Calculated properties

| compound | space group | system | functional | remark | segregation energy at the site closest to the fault plane (negative = bound) [eV] |
|---|---|---|---|---|---|
| aluminium arsenide (AlAs) | F$\bar{4}$3m, no. 216 | Bi_As at the (110) APB, after in-plane rigid-body translation from the ideal configuration, in the 0 charge state | PBEsol on r²SCAN geometries | not checked against measurements; the reference site may not be converged | -0.403 |